Crystal  Space group  System  Functional  on-site IFC along the stiffest principal axis (rest of the lattice fixed) [eV/Å²]  Intermediate principal value of the onsite force-constant tensor Φ_ii (all other atoms clamped) [eV/Å²]  Minimum principal value of the onsite force-constant tensor Φ_ii (all other atoms clamped) [eV/Å²]
wurtzite GaN  P63mc  Mn on Ga's site next to S on N's site, charge +1, Cs symmetry, atom: the defect's S, with 3 Ga and 1 Mn as neighbours  DFT (r2SCAN)  16.6  15.9  14.0
wurtzite AlN  P6_3mc, no. 186  (Si_Al–Si_Al) defect complex, charge 0, C1 but nearly Cs symmetry, atom: the defect's Si with the shorter distance to its nearest N, with 4 N as neighbours  DFT (r2SCAN)  36.9  29.3  27.8